Calculated properties

PtIrSr6Ba2 in Fm-3m, No. 225 | r²SCAN | interband imaginary permittivity ε″ at 3 eV 5.6 | interband imaginary permittivity ε″ at 5 eV 1.6
Ca3Mg5 in Cmmm | r²SCAN | interband imaginary permittivity ε″ at 3 eV 4.8 | interband imaginary permittivity ε″ at 5 eV 2.1
AgPd5Ca6 in Cmmm, No. 65 | r²SCAN | interband imaginary permittivity ε″ at 0.5 eV 20 | interband imaginary permittivity ε″ at 0.75 eV 36 | interband imaginary permittivity ε″ at 1 eV 65 | interband imaginary permittivity ε″ at 1.25 eV 42 | interband imaginary permittivity ε″ at 1.5 eV 18 | interband imaginary permittivity ε″ at 2 eV 6.3
NiCoLa in P-6m2, No. 187 | r²SCAN | interband imaginary permittivity ε″ at 0.5 eV 51 | interband imaginary permittivity ε″ at 0.75 eV 56 | interband imaginary permittivity ε″ at 1 eV 47 | interband imaginary permittivity ε″ at 1.25 eV 40 | interband imaginary permittivity ε″ at 1.5 eV 33 | interband imaginary permittivity ε″ at 2 eV 28
Ir5TaSc4 in P4/mmm, No. 123 | r²SCAN | interband imaginary permittivity ε″ at 0.5 eV 70 | interband imaginary permittivity ε″ at 0.75 eV 43 | interband imaginary permittivity ε″ at 1 eV 40 | interband imaginary permittivity ε″ at 1.25 eV 30 | interband imaginary permittivity ε″ at 1.5 eV 25 | interband imaginary permittivity ε″ at 2 eV 13
TiAl3-type Pt3V | r²SCAN | interband imaginary permittivity ε″ at 0.5 eV 95 | interband imaginary permittivity ε″ at 0.75 eV 62 | interband imaginary permittivity ε″ at 1 eV 57 | interband imaginary permittivity ε″ at 1.25 eV 51 | interband imaginary permittivity ε″ at 1.5 eV 38 | interband imaginary permittivity ε″ at 2 eV 34
BiIn2Te in R-3m, No. 166 | r2SCAN+rVV10 | interband imaginary permittivity ε″ at 0.5 eV 31 | interband imaginary permittivity ε″ at 0.75 eV 20 | interband imaginary permittivity ε″ at 1 eV 12 | interband imaginary permittivity ε″ at 1.25 eV 12 | interband imaginary permittivity ε″ at 1.5 eV 21 | interband imaginary permittivity ε″ at 2 eV 37
W6VNb in Cmmm, No. 65 | r²SCAN | interband imaginary permittivity ε″ at 0.5 eV 34 | interband imaginary permittivity ε″ at 0.75 eV 32 | interband imaginary permittivity ε″ at 1 eV 34 | interband imaginary permittivity ε″ at 1.25 eV 34 | interband imaginary permittivity ε″ at 1.5 eV 31 | interband imaginary permittivity ε″ at 2 eV 24
Ba4IrAg2 in C2/m | r²SCAN | interband imaginary permittivity ε″ at 0.5 eV 36 | interband imaginary permittivity ε″ at 0.75 eV 25 | interband imaginary permittivity ε″ at 1 eV 19 | interband imaginary permittivity ε″ at 1.25 eV 16 | interband imaginary permittivity ε″ at 1.5 eV 15 | interband imaginary permittivity ε″ at 2 eV 12
In5Ni2Ba in Immm, No. 71 | r²SCAN | interband imaginary permittivity ε″ at 0.5 eV 45 | interband imaginary permittivity ε″ at 0.75 eV 51 | interband imaginary permittivity ε″ at 1 eV 47 | interband imaginary permittivity ε″ at 1.25 eV 32 | interband imaginary permittivity ε″ at 1.5 eV 26 | interband imaginary permittivity ε″ at 2 eV 15
Cu2CaSb2 in P4/nmm, No. 129 | r²SCAN | interband imaginary permittivity ε″ at 0.5 eV 23 | interband imaginary permittivity ε″ at 0.75 eV 15 | interband imaginary permittivity ε″ at 1 eV 11 | interband imaginary permittivity ε″ at 1.25 eV 6.1 | interband imaginary permittivity ε″ at 1.5 eV 4.5 | interband imaginary permittivity ε″ at 2 eV 10
Sr6Au5 in Immm | r²SCAN | interband imaginary permittivity ε″ at 0.5 eV 82 | interband imaginary permittivity ε″ at 0.75 eV 35 | interband imaginary permittivity ε″ at 1 eV 22 | interband imaginary permittivity ε″ at 1.25 eV 14 | interband imaginary permittivity ε″ at 1.5 eV 9.3 | interband imaginary permittivity ε″ at 2 eV 4.3
Y2Zn5Ga3 in P-4m2 | r²SCAN | interband imaginary permittivity ε″ at 3 eV 17 | interband imaginary permittivity ε″ at 5 eV 7.9
Rh4Y3P4 in Immm, No. 71 | r²SCAN | interband imaginary permittivity ε″ at 0.5 eV 33 | interband imaginary permittivity ε″ at 0.75 eV 27 | interband imaginary permittivity ε″ at 1 eV 26 | interband imaginary permittivity ε″ at 1.25 eV 22 | interband imaginary permittivity ε″ at 1.5 eV 15 | interband imaginary permittivity ε″ at 2 eV 17
PdRh2Mg2Sc5 in P4/mbm, No. 127 | r²SCAN | interband imaginary permittivity ε″ at 0.5 eV 72 | interband imaginary permittivity ε″ at 0.75 eV 47 | interband imaginary permittivity ε″ at 1 eV 36 | interband imaginary permittivity ε″ at 1.25 eV 27 | interband imaginary permittivity ε″ at 1.5 eV 22 | interband imaginary permittivity ε″ at 2 eV 15
Nb3ZrC4 in Cmmm, No. 65 | r²SCAN | interband imaginary permittivity ε″ at 3 eV 9.9 | interband imaginary permittivity ε″ at 5 eV 12